Computed values

[MACE-MPA-0 (machine-learned potential)] MnPt (P4/mmm, #123), Nb substitutional on Mn, 1 out of 16 (remark: doubtful: it relaxed to a cell whose proportions differ from the given one's by over 8%): ΔE_sub = -0.28 eV
[rMS-RPBEl] In6P2As3Sb(110) surface (P2/m, #10), film 10.3 angstroms in thickness: WF = 4.19 eV
[MACE-MPA-0 (machine-learned potential)] chalcopyrite zinc tin arsenide: elastic stiffness constant C44 = 33.55 GPa, Poisson's ratio ν_H in the Hill approximation = 0.317, v_L (polycrystal) = 4.189 km s⁻¹, shear sound speed (polycrystalline) = 2.168 km s⁻¹, Θ_D (elastic) = 243.2 K [experimental value: transverse speed of sound 2.49 km/s, Debye temperature 270 K (from elastic constants)]
[vdW-DF-C09] AuNiV2 (P4/mmm, #123), neutral vanadium antisite on the Au site, 32-atom host supercell: DOS near E_F (about ±0.4 eV) = 1.113 states/eV per atom
[r2SCAN] Rh2HoB2C(100) surface (I4/mmm, #139), film 3.7 angstroms in thickness (remark: not the ground state): WF = 4.07 eV
[HSE06+D3(BJ)] InGaSe3 (C2/m), sheet, 1 layer: calculated minimum direct band gap = 2.246 eV
[rVV10] PtSnS3Se (Cm, #8), 2D slab, 2-layer stack: calculated band gap = 1.14 eV
[PBEsol] Hg2ZnTe3 (Cc), (010) surface, 20.3 Å film: E_vac − E_VBM = 4.88 eV
[HSE06] CrInCs2I5Cl (I4mm, #107) (remark: not the ground state; doubtful: the cell and its end members may not have kept one structure): mixing energy relative to Cs2InCrCl6 and Cs2InCrI6 in the Fm-3m structure = 6.939 meV/atom
[r2SCAN] Al7Ag2Mg3 (R-3m, #166), Ge substitutional on Al (7-fold site), 1 out of 28 (remark: doubtful: the cells may differ in a second way, such as a distortion that only some of them made, so their differences needn't come from the stated change): ΔE_sub = 0.16 eV
[PBEsol] Ga2Rh2Ge(10-10) surface (P-3m1, #164), film 10.7 angstroms in thickness: DOS near E_F (about ±0.2 eV) = 0.543 states/eV per atom
[r2SCAN] Cr2YbSi2 (I4/mmm, #139), Lu substitutional on Yb, 1 out of 5 (remark: doubtful: it relaxed to a cell whose proportions differ from the given one's by over 8%; 4f moments left out): DOS near E_F (about ±0.4 eV) = 0.435 states/eV per atom, spin polarization near the Fermi level = -3.58 %, total magnetic moment per cell = 31.01 μB, maximum spin magnetic moment on a single atom = 3.271 μB
[PBE0] rhombohedral LaAlO3 (R-3c), Zn substituting for Al, 1 in 14 (remark: doubtful: the run may have ended in a false, metastable or unconverged electronic or spin state): calculated width of the largest electronic gap close to E_F = 5.275 eV, calculated E_gap (HOMO-LUMO) = 0.000 eV [experimental value: undoped LaAlO3 (perovskite, R-3c): band gap 5.6 eV]
[r2SCAN] Rb2ThPbS4 (P2/m), neutral Pb-on-Th antisite, 32-atom cell, from the pure elements: E_form = 7.04 eV
[r2SCAN] FeSb2O6(100) surface (P42/mnm, #136), film 7.0 angstroms in thickness (remark: doubtful): spin polarization near the Fermi level = -54.82 %
[TM] Ga3AgPt4Ca2 (P-4m2, #115), neutral Pt vacancy (site 3 of 3), vs. pure elements, 40 atoms/cell (remark: doubtful: it includes the strain energy of another functional's geometry): E_form = 0.99 eV
[OFR2] NbSc2B6 (P6/mmm, #191): V/N = 9.6 Å³/atom
[HSE12s] Al2CuNi3Hf2(11-20) surface (P3m1, #156), film 4.1 angstroms in thickness: calculated band gap = 0.00 eV
[r2SCANh] AgTeO3 (P21/m): calculated width of the largest electronic gap close to E_F = 2.591 eV, calculated E_gap (HOMO-LUMO) = 2.591 eV
[HSE06] Rh4NbHf5(110) surface (P4/mmm, #123), film 9.3 angstroms in thickness: calculated band gap = 0.00 eV
[PET-OMAD-S (machine-learned potential)] Cd4MgSeTe4 (Cm, #8), neutral Cd vacancy (site 2 of 4), vs. pure elements, 30 atoms/cell: E_form = 2.50 eV
[HSE06] palladium sulfide (P63/mmc, #194): DOS near E_F (about ±0.4 eV) = 0.447 states/eV per atom
[r2SCAN] SnGa5Sr3Ba2 (P-6m2, #187), As substitutional on Sn, 1 out of 4 (remark: doubtful): DOS near E_F (about ±0.4 eV) = 0.265 states/eV per atom
[PBEsol] SbAuF6 (P-1, #2), O substitutional on F (site 2 of 3), 1 out of 24: ΔE_sub = 1.91 eV